Calculated properties

| compound | space group | functional | energy of formation [eV per atom] |
|---|---|---|---|
| KAcPH | P4/nmm | SevenNet-0 (machine-learned potential) | -0.66 |